Computed values

CaAu2Al in R-3m, Zr substituting for Ca, 1 in 8
functional: DFT-PBEsol
substitution energy: 0.84 eV

NbWMo (110) in I4mm, #107, film thickness 11.2 Å
functional: N12
work function: 4.20 eV

Li$_{2}$BF$_{5}$ in Fddd, #70
functional: SOGGA
theoretical widest gap near the Fermi level: 7.680 eV
theoretical gap between filled and empty levels: 7.680 eV

HfZr3P4 in Pm-3m, Sb substituting for P (next to 2 Hf and 4 Zr), 1 in 16
functional: DFT-PBEsol
substitution energy: 2.12 eV

cesium manganese tribromide in P6$_{3}$/mmc, #194, neutral Cs vacancy defect (Vac$_{Cs}$), simulation box of 30 atoms
functional: r²SCAN+rVV10
remark: not the ground state
net spin moment of the cell: 29 μB
largest spin moment on one atom: 4.496 μB

Sc$_{4}$Al$_{4}$SO$_{11}$ in P1, #1, middle one of the dopant pairs
functional: hybrid DFT (HSE06)
lattice constant a: 7.385 Å
lattice constant b: 7.315 Å
lattice constant c: 7.418 Å
shortest distance between the two S atoms: 3.800 Å

RbTlIn2ICl3 in Pm
functional: DFT-PBEsol
volume: 35.1 Å³ per atom

Zr$_{3}$Zn$_{4}$Se in I4/mcm, #140, In incorporated on the Zn sublattice (In$_{Zn}$), site fraction 1/16
functional: DFT (r2SCAN)
density of states within about 0.4 eV of the Fermi level: 0.473 states/eV per atom